Ni(CO)4 adsorbed on Al/Ni-terminated NiAl(110) precovered with 4.3 C2H5 per nm² (0.94 nm² cell) was studied in r2SCAN+rVV10//rev-vdW-DF2 (remark: the same calculation in rev-vdW-DF2 missed its lab check on clean surfaces; it binds differently on the clean surface), where its E_ads − E_ads(clean surface), positive if weaker equals 0.21 eV.
Within r2SCAN on HSE06 geometries, substitutional carbon on the oxygen site in β-Ga2O3 (space group C2/m) (charge +3, spin 1/2, on the O site with 3 Ga at a mean 1.91 Å, about C1 symmetry, nucleus: Ga with 4 O at 1.79 to 1.94 Å, 2.67 Å from the atom with the most spin) (remark: this charge is never the stable one) is found to have a ⁶⁹Ga nuclear quadrupole coupling eQV_zz/h of 35.8 MHz and an integrated spin magnetization in the atom's Voronoi volume of 0.008 electrons.
The reaction MoCl5 → MoCl5* (in which the surface's Si-Si bond parts) on H-passivated Si(100)-2×1 with each dimer atom bonded to one H (lateral cell area 1.18 nm², under 10 Pa of gas) was studied in transition-state theory on HSE06-D3(BJ)//r2SCAN+rVV10 (remark: r2SCAN+rVV10 missed its lab check on sticking probabilities; a spin crossing wasn't calculated; a structure isn't fully relaxed; other bonds change too; with estimated vibrations), where its lg(k/s⁻¹) for the reaction starting from the adsorbed state, 250 °C equals 5.6.
Within HSE06 on r2SCAN geometries, a Ga atom (bonded to 6 O; 3.69 Å from the defect) at an O vacancy (charge 0; the missing O was bonded to 3 Ga; nearest metals Ga at 1.5 Å, Ga at 1.7 Å, Ga at 2.3 Å, Ga at 3.1 Å and Zn at 3.1 Å) in amorphous oxide with a metal composition of In:Ga:Zn = 1:4:1 (remark: such values missed their lab check; a learned potential made the glass) is found to have a C_Q(⁷¹Ga) of -5.6 MHz.
Within transition-state theory on HSE06-D3(BJ)//r2SCAN+rVV10, H2 adsorbed on a full inhibitor layer of 3-hexyne (bound by hexyne + H* → C6H11*; 2.8 per nm²) on Cu2O(100) with 5.6 bridging OH per nm² (a model of copper's native oxide) (1.43 nm² cell, gas at 10 Pa) (remark: r2SCAN+rVV10 missed its lab check on layers' densities and losses) is found to have a lg θeq for molecular adsorption at 250 °C, with no reactions considered of -8.1.
Within PBEsol, polar orthorhombic (Pca21) HfO2 with La on 6.25% of the cation sites and Nb on 6.25% of the cation sites ((001) film at 0% biaxial strain, one quasi-random Hf28La2Nb2O64 cell, single domain, axis 1 the long one and 3 along the polarization as counted from fluorite) (remark: not checked against measurements) is found to have an elastic stiffness constant C11 of 351 GPa, an elastic stiffness constant C22 of 381 GPa, an elastic stiffness constant C33 of 366 GPa, an elastic stiffness constant C23 of 132 GPa, an elastic stiffness constant C13 of 111 GPa and an elastic stiffness constant C12 of 142 GPa.
Within PBEsol + Boltzmann transport, C40 VSi2 (space group P6_222) (remark: the same calculation in r2SCAN missed its lab check) is found to have a phonon-limited electron mean free path at 295 K along the a axis, calculated as ρλ divided by the phonon-limited resistivity of 2.77 nm, a c-axis electron mean free path at 295 K, ρλ/ρph of 4.57 nm, a current-weighted electron mean free path along the a axis at 295 K of 3.33 nm and a current-weighted electron MFP along c at 295 K of 6.22 nm.
wurtzite AlN with Lu on 33.3% of the cation sites ((0001) film at +1% biaxial strain, one quasi-random Al32Lu16N48 cell, single domain) was studied in PBEsol (remark: not checked against measurements), where its elastic stiffness constant C11 equals 262 GPa, its elastic stiffness constant C12 equals 130 GPa, its elastic stiffness constant C13 equals 123 GPa, its elastic stiffness constant C33 equals 191 GPa and its elastic stiffness constant C44 equals 91 GPa.